{"compound": "beta-Ga2O3 (010) (clean surface)", "system": "surface Ga atom (bonded to 3 O, and to N of the adsorbate; 0.1 Å below the adsorbate-free surface's top heavy atom) beside the adsorbed product of the step NH3 → NH2* + H* (NH3 dissociates at a bond to H), adsorbate coverage of 0.73 per nm²", "method": "r2SCAN ΔSCF on r2SCAN+rVV10 geometries", "remark": "its lab check passed, but had no case like this; the surface is metastable, as it has a lower form; its calibration, in a metal, may not carry over; the product may have lower forms", "core-level Ga 2p3/2 binding energy (from the vacuum level of the adsorbate-free surface, calibrated to one measured line) [eV]": 1123.84}